DFT results

1. cubic As3Y4 [I-43d, cubic]: r2SCAN+D4 crystallographic density Dx 5.86 g/cm^3, energy relative to the most stable decomposition products 101 meV atom⁻¹, total DOS at the Fermi energy 0.91 per eV per atom
2. orthorhombic Ca5Sn2 [Cccm, orthorhombic]: r²SCAN crystallographic density Dx 3.20 g/cm^3, energy relative to the most stable decomposition products 50 meV atom⁻¹, cohesive energy (E_coh) 3.02 eV per atom, total DOS at the Fermi energy 0.17 per eV per atom
3. orthorhombic Cu3Ni3Ti2 [Pmm2, orthorhombic]: revTPSS crystallographic density Dx 8.11 g/cm^3, total DOS at the Fermi energy 0.51 per eV per atom
4. ZrNi2B2 [I4/mmm]: r²SCAN crystallographic density Dx 7.43 g/cm^3, energy relative to the most stable decomposition products 28 meV atom⁻¹, cohesive energy (E_coh) 6.12 eV per atom, total DOS at the Fermi energy 0.55 per eV per atom
5. ZrV2O6 [Cm]: r2SCAN+U crystallographic density Dx 4.72 g/cm^3, energy relative to the most stable decomposition products 63 meV atom⁻¹
6. orthorhombic NaSe5Y4 [Immm, orthorhombic]: r²SCAN crystallographic density Dx 5.32 g/cm^3, energy relative to the most stable decomposition products 2 meV atom⁻¹, cohesive energy (E_coh) 5.03 eV per atom, total DOS at the Fermi energy 0.34 per eV per atom
7. Y3SiN2 [P63/mmc]: PBEsol crystallographic density Dx 5.24 g/cm^3, energy relative to the most stable decomposition products 132 meV atom⁻¹, total DOS at the Fermi energy 0.18 per eV per atom
8. Sc2InN [P63/mmc], no spin: r2SCAN+rVV10 crystallographic density Dx 5.35 g/cm^3, cohesive energy (E_coh) 5.34 eV per atom, total DOS at the Fermi energy 0.537 per eV per atom